First-principles data

At the HSE06@PBE level, ZrHf3O8 in C222 (ε_biax = +2% in the (010) plane) shows a calculated band gap of 5.93 eV.